Calculated properties

compound; space group; case; theory; remark; result
rhombohedral Sc2GeSe4; R3m; neutral Li_i defect, 28-atom supercell, elemental reference states; rev-vdW-DF2; doubtful: it includes the strain energy of another functional's geometry; formation energy -1.76 eV
MgSc5N6; C2/m; -; PET-OMAD-S (machine-learned potential); -; "shear modulus (Hill average) 128.1 GPa; Young's modulus (Hill average) 315.0 GPa; Poisson's ratio (Hill average) 0.230; longitudinal speed of sound in a polycrystal 9.361 km/s; transverse speed of sound in a polycrystal 5.546 km/s; elastic Debye temperature 820.6 K"
tetragonal SrMgZn; P4/nmm; (001) slab, 8.0 Å thick layer; MACE-MPA-0 (machine-learned potential); -; surface energy 0.26 J/m2
trigonal Nb3WMn8; P3m1; Cu_Mn defect (site 2 of 4), 1 out of 24; r2SCAN; -; "lattice constant a 4.742 Å; lattice constant c 7.842 Å; mean distance from the doped site to its 6 nearest neighbours 2.422 Å; change in volume per atom 0.115 %"
hexagonal La3Co3Bi; P63/m; (0001) slab, 6.3 Å thick layer; HSE06; -; largest spin moment on one atom 1.284 μB
orthorhombic ordered In0.2Ga0.8As0.8Sb0.2; Imm2; (010) slab, 8.3 Å thick layer; mTASK; -; ionization energy 4.73 eV
hexagonal Ca3Au2AgIn3; P-62m; -; PET-OMat-S (machine-learned potential); -; "shear modulus (Hill average) 17.83 GPa; Young's modulus (Hill average) 47.56 GPa; elastic constant C11 81.22 GPa; elastic constant C12 32.88 GPa; elastic constant C13 44.48 GPa; elastic constant C33 45.24 GPa"
Ca4Bi2O; I4/mmm; Sb substituting for Bi, 1 in 10; HSE06; -; "calculated widest gap near the Fermi level 1.468 eV; calculated gap between filled and empty levels 1.468 eV"
Pb5SSe2Te2; Immm; (100) surface, 8.8 Å film; PET-OMat-S (machine-learned potential); -; surface energy 0.20 J/m2
monoclinic ordered In0.4Al0.6N; C2; (100) slab, 14.6 Å thick layer; HSE06; -; calculated smallest direct gap 1.755 eV
InGaAl3P5; Imm2; (100) surface, 5.9 Å film; HSE06; -; "mean distance to the nearest neighbour 2.368 Å; distance between the film's outermost nuclei 4.482 Å; shortest distance between two atoms 2.327 Å"
orthorhombic Sc3FeC4; Immm; (010) slab, 4.3 Å thick layer; r2SCAN; -; net magnetic moment 0.08 μB/atom
Sc4FeCo3; -; film, in (100) orientation,, ~9 Å slab cut parallel to the {110} planes of the cubic parent structure; r2SCAN; doubtful; net magnetic moment 0.37 μB/atom
MnCoSe2; P-4m2; -; rVV10; doubtful; lowest optical phonon at the zone centre (negative if imaginary) 106.2 cm⁻¹
orthorhombic BaPdAgSb2; Cmme; Bi_Sb defect (4-fold site), 1 out of 12; PBEsol; -; density of states within about 0.4 eV of the Fermi level 0.368 states/eV per atom
orthorhombic Sc3CoAg2; Cmmm; -; SevenNet-0 (machine-learned potential); -; formation energy -0.33 eV/atom